{"compound": "Ca2InGaN2", "space_group": "P4mm", "method": "PBEsol", "remark": "without LO-TO splitting", "highest Γ-point phonon frequency [1/cm]": 692}
{"compound": "WO3", "space_group": "Pbcm", "system": "+1.5% uniaxial strain along [100]", "method": "PBEsol", "remark": "without LO-TO splitting", "highest Γ-point phonon frequency [1/cm]": 1039}
{"compound": "Rh7Sn", "space_group": "Fm-3m", "method": "GFN1-xTB (tight binding)", "remark": "without LO-TO splitting", "highest Γ-point phonon frequency [1/cm]": 248}
{"compound": "epsilon-TaN", "space_group": "P-62m", "system": "-1.6% biaxial strain in the (0001) plane", "method": "PBEsol", "remark": "without LO-TO splitting", "highest Γ-point phonon frequency [1/cm]": 742}
{"compound": "TaZr3N4", "space_group": "Pmm2", "method": "PET-OMat-S (machine-learned potential)", "remark": "without LO-TO splitting", "highest Γ-point phonon frequency [1/cm]": 628}
{"compound": "Bi2Sr2O7", "space_group": "Imma", "system": "-1% biaxial strain in the (010) plane", "method": "HSE06", "remark": "without LO-TO splitting", "highest Γ-point phonon frequency [1/cm]": 728}
{"compound": "In3Al2AsSb4", "space_group": "R3m", "system": "at 3 GPa", "method": "r2SCAN", "remark": "without LO-TO splitting", "highest Γ-point phonon frequency [1/cm]": 370}
{"compound": "NbTlOBr4", "space_group": "C2", "system": "at 4 GPa", "method": "r2SCAN+rVV10", "remark": "without LO-TO splitting", "highest Γ-point phonon frequency [1/cm]": 646}
{"compound": "HgCu2GeTe2SSe", "space_group": "Cm", "system": "-2.4% uniaxial strain along [001]", "method": "PBEsol", "remark": "without LO-TO splitting", "highest Γ-point phonon frequency [1/cm]": 320}
{"compound": "ordered Ba0.2Sr0.8O", "space_group": "C2/m", "method": "PET-OMAD-S (machine-learned potential)", "remark": "without LO-TO splitting", "highest Γ-point phonon frequency [1/cm]": 403}
{"compound": "SnThTl2S4", "space_group": "P2/m", "method": "PBEsol", "remark": "without LO-TO splitting", "highest Γ-point phonon frequency [1/cm]": 283}
{"compound": "PdLaGe2Si", "space_group": "I4mm", "method": "HSE06", "remark": "without LO-TO splitting", "highest Γ-point phonon frequency [1/cm]": 332}
{"compound": "InScAl3Sb5", "space_group": "Imm2", "method": "PET-OMat-S (machine-learned potential)", "remark": "without LO-TO splitting", "highest Γ-point phonon frequency [1/cm]": 315}
{"compound": "Bi4Sn2CdBe", "space_group": "I-4", "method": "PBEsol", "remark": "without LO-TO splitting", "highest Γ-point phonon frequency [1/cm]": 421}
{"compound": "GaZn2AuSr", "space_group": "I4mm", "method": "PBEsol", "remark": "without LO-TO splitting", "highest Γ-point phonon frequency [1/cm]": 188}
{"compound": "Ag3UO4", "space_group": "I4/mmm", "method": "PBEsol", "remark": "without LO-TO splitting", "highest Γ-point phonon frequency [1/cm]": 495}
{"compound": "Ag2PbSe2", "space_group": "P-3m1", "method": "PBEsol", "remark": "without LO-TO splitting", "highest Γ-point phonon frequency [1/cm]": 165}
{"compound": "TaFeF6", "space_group": "Fm-3m", "method": "r2SCAN", "remark": "doubtful: the result may have an error that comes from the set-up or the analysis; without LO-TO splitting", "highest Γ-point phonon frequency [1/cm]": 541}
{"compound": "AlSc4InN6", "space_group": "P3m1", "method": "PET-OMAD-S (machine-learned potential)", "remark": "without LO-TO splitting", "highest Γ-point phonon frequency [1/cm]": 662}
{"compound": "BSeF", "space_group": "P3m1", "method": "PET-MAD-S 1.6+D3(BJ) (machine-learned potential)", "remark": "without LO-TO splitting", "highest Γ-point phonon frequency [1/cm]": 1175}
{"compound": "Ni3W", "space_group": "Pm-3n", "method": "EAM (force field)", "remark": "without LO-TO splitting", "highest Γ-point phonon frequency [1/cm]": 359}
{"compound": "YCaSeS", "space_group": "R3m", "system": "+3.6% shear strain between [0001] and [1-100]", "method": "MACE-MPA-0 (machine-learned potential)", "remark": "without LO-TO splitting", "highest Γ-point phonon frequency [1/cm]": 261}
{"compound": "Be2Si2Bi3Sb", "space_group": "C2", "method": "r2SCAN", "remark": "without LO-TO splitting", "highest Γ-point phonon frequency [1/cm]": 480}
{"compound": "Fe2Pd3Cu", "space_group": "P4/mmm", "method": "HSE06", "remark": "without LO-TO splitting", "highest Γ-point phonon frequency [1/cm]": 234}